Simulation summary

| crystal | symmetry | system | functional | near-Fermi-level density of states (DOS, window half-width ≈ 0.2 eV) [states/eV per atom] |
|---|---|---|---|---|
| ZrPt4Pd | Cmcm | (010) surface, 5.9 Å film | HSE06 | 0.526 |